a near-interface oxygen vacancy at the Al2O3/In0.5Ga0.5As(001) interface with cation termination (1.0 Å into the amorphous Al2O3 from interface 1, the upper cation-terminated (001) face of In0.5Ga0.5As against Al2O3, total charge +1, reaction: H in the O vacancy → the vacancy + H on a nearby anion) was studied in HSE06 (remark: one path at one site in one model; not checked against measurements), where its Ea (forward) equals 2.42 eV, its Ea,rev equals 0.93 eV and its reaction energy (negative = exothermic) equals 1.49 eV.
the gas-phase reaction CoI2 + H2 → CoHI + HI was studied in PBE0-D3(BJ) (remark: spin-orbit coupling is treated only roughly), where its absolute value of the TS imaginary frequency equals 440 cm-1, its H···H separation in the TS geometry for the bond undergoing cleavage equals 1.934 Å, its dTS(Co-I), breaking bond equals 2.860 Å, its RTS(I-H) for bond formation equals 1.645 Å and its RTS(Co-H) for bond formation equals 1.583 Å.
A Zn atom (neighbours O at 1.92, 1.95 and 2.03 Å; nearest metal Zn at 2.98 Å; 1.91 Å from the defect) at an O vacancy (charge +1; the missing O was bonded to 2 Ga and 1 Zn; nearest metals Zn at 1.9 Å, Ga at 1.9 Å, Ga at 2.5 Å, Ga at 3.1 Å and Ga at 3.2 Å) in non-crystalline Ga-Zn oxide of metal composition Ga:Zn = 2:1 was studied in HSE06 on r²SCAN geometries (remark: not checked against measurements; a learned potential made the glass; the isotropic part lacks core polarization; this form is never the stable one in HSE06), where its isotropic HFCC of ⁶⁷Zn equals 127 MHz, its ⁶⁷Zn hyperfine tensor eigenvalue closest to zero equals 119 MHz, its intermediate-magnitude ⁶⁷Zn A-tensor principal component equals 122 MHz and its largest-magnitude principal value of the ⁶⁷Zn hyperfine tensor equals 139 MHz.
a short-circuited Al(111)/wurtzite Al0.67Sc0.33N(0001)/Al(111) capacitor (8 cation planes thick, ordered alloy with zigzag chains of the rarer cation, fcc Al strained to fit the film, abrupt single-domain model, with 1/3 N added for each outermost cation at its top interface, polarized away from the top interface) was studied in r²SCAN+rVV10 (remark: not checked against measurements; an electrode reconstructed), where its Pz(film center)/Pz(bulk) equals 102 %.
Within HSE06 on r²SCAN geometries, Te-doped InP (F-43m, 6.25% of P sites substituted, 1.2×10²¹ cm⁻³) (periodic dopant array, charge state q = 0, cell fixed to the undoped r2SCAN+rVV10 lattice, no SOC) (remark: not checked against measurements; the sampled k-points may miss some valleys) is found to have an EF − EC (undoped host with the same number of electrons in jellium) of 1.104 eV.
Within HSE06, migration of the Ni interstitial in β-Ga2O3 [C2/m] (path: the lowest for long-range travel along one line, charge +2) (remark: a rival form or path lies close; the supercell may bias an open shell's anisotropy; not checked against measurements) is found to have a biaxial strain sensitivity of the activation energy for migration, (001) plane, tension positive of -78 meV/% and a dE_m/dε (uniaxial stress ∥ [100], tensile ε > 0) of -42 meV/%.
Within r2SCAN, O trapped at a vacancy in cubic W [Pm-3n] (lowest-energy W site, O coordinated by 4 W) is found to have an energy quantum of the softest of the three localised oxygen vibrations with the host held fixed of 45 meV, an energy quantum of the second-highest of the three localised oxygen vibrations with the host held fixed of 45 meV and an energy of the highest of the three local vibrational modes of O in a frozen host lattice of 56 meV.
the reaction SiSiSi* → Si2* + Si* on Ru(0001) was studied in harmonic transition-state theory on rev-vdW-DF2 (remark: this method missed its lab check on barriers; an adsorbate's atoms are at most weakly bonded to each other), where its log10 k_fwd (s⁻¹) at 200 °C equals 10.4, its log10 k_fwd (s⁻¹) at 300 °C equals 10.8, its log10 k_fwd (s⁻¹) at 400 °C equals 11.0 and its lg(k_rev/s⁻¹) at 300 °C, site-normalised, unit coverages equals 10.6.
[Ru(CH2N5)(H2O)5]+ (solvent: water) (octahedral, singlet, ligand bound by 1 ring N; ligand, in any protonation state: 5-aminotetrazolate) was studied in B3LYP-D4/C-PCM with no outer waters, where its length of the bond between Ru and the ring N of the ligand equals 1.992 Å, its shortest ruthenium–water bond length equals 2.135 Å and its maximum Ru–O distance to coordinated water equals 2.196 Å.
gaseous Fe(NO) (name: nitrosyliron) was studied in binary-encounter-Bethe (BEB) theory on Hartree-Fock orbitals with an ωB97M-V threshold (remark: not checked against measurements; its ionization threshold is unsure; Hartree-Fock's electronic state may differ from DFT's; a ground state's spin is unsure; spin-contaminated), where its 8 eV total electron ionisation (EI) cross-section equals 0.190 Å², its 10 eV total electron ionisation (EI) cross-section equals 0.636 Å², its 12 eV total electron ionisation (EI) cross-section equals 1.14 Å², its 15 eV total electron ionisation (EI) cross-section equals 1.86 Å², its 20 eV total electron ionisation (EI) cross-section equals 2.94 Å² and its 30 eV total electron ionisation (EI) cross-section equals 4.60 Å².
MoF2* dissociation to MoF* + F* on N/Mo(110) with 8.0 N atoms/nm² (supercell area of 1.12 nm²) was studied in harmonic transition-state theory on rev-vdW-DF2 (remark: this method missed its lab check on clean surfaces' barriers; the surface itself rearranges; only an estimate, as no saddle converged), where its log10 k_fwd (s⁻¹) at 200 °C equals 10.0, its log10 k_fwd (s⁻¹) at 300 °C equals 10.5, its log10 k_fwd (s⁻¹) at 400 °C equals 10.8 and its lg(k_rev/s⁻¹) at 300 °C, site-normalised, unit coverages equals 11.5.
Within r²SCAN-D4//ωB97X-D3(BJ), the gas-phase dissociation AlH3(SMe2) → AlH3 + Me2S (remark: not checked against measurements) is found to have a 0 K bond dissociation energy of 0.98 eV.
Within RPBE//rev-vdW-DF2, the reaction SiH2I2* → SiHI2* + H* on Si-terminated tetragonal MoSi2(112) precovered with 12.1 O per nm² (1.24 nm² cell) (remark: the surface itself rearranges; the layer has a lower arrangement that the search missed; may include a further rebuilding of the surface; the reactant is unbound in this method, so this means little) is found to have an energy barrier for the surface reaction from the adsorbed initial state of 1.45 eV.
Within r²SCAN+rVV10, a surface O atom (bonded to 3 Zr, and to Si of the adsorbate; 0.8 Å below the adsorbate-free surface's top heavy atom) beside reacted SiHCl3 (split into Cl2HSi (on O and Zr) and Cl (on Zr)) on hydroxylated (-111) surface of monoclinic ZrO2 with 4.5 bridging OH groups per nm² (adsorbed at an areal density of 0.75/nm²) (remark: other products may be lower) is found to have a shortest O–Zr bond of 2.28 Å, a length of the longest oxygen–zirconium bond of 2.39 Å and a substrate–adsorbate bond distance d(O–Si) of 1.77 Å.
The reaction Hacac → acac* + H* (by O-H scission; Hacac = acetylacetone (enol)) on amorphous MoO3 with 4.1 OH per nm² (a model of molybdenum's native oxide) (1.46 nm² cell, gas at 10 Pa) was studied in transition-state theory on HSE06-D3(BJ)//r²SCAN+rVV10 (remark: r2SCAN+rVV10 missed its lab check on sticking probabilities; a structure isn't fully relaxed; one patch of a glass that a learned potential made; with estimated vibrations), where its log10(k/s⁻¹) from the adsorbed state at 250 °C equals 12.2.
A surface O atom (bonded to Hf, and to Hf of the adsorbate; level with the adsorbate-free surface's top heavy atom) beside the adsorbed product of the step O-H* + O-HfBr3* → (O)2HfBr2* + HBr (earlier: HfBr4 binds at O-H and loses Br as HBr) on HfO2(-111) (monoclinic, hydroxylated, 2.3 terminal OH nm⁻² + 2.3 bridging OH nm⁻²) (adsorbed at an areal density of 0.76/nm²) was studied in PBEsol ΔSCF on r²SCAN+rVV10 geometries (remark: its lab check passed, but had no case like this; the product may have lower forms), where its O 1s core ionization energy (relative to the vacuum level of the surface with no adsorbate, calibrated using one experimental peak) equals 534.77 eV and its O 1s BE shift from the substrate signal equals -0.58 eV.